Simulation summary

Q: What does r2SCAN meta-GGA give for cubic ZnCd<sub>3</sub>O<sub>4</sub> (space group Pm-3m, no. 221) (remark: doubtful: the cell and its end members may not have kept one structure)?
A: The mixing enthalpy with respect to Fm-3m ZnO and Fm-3m CdO is 77.50 meV/atom.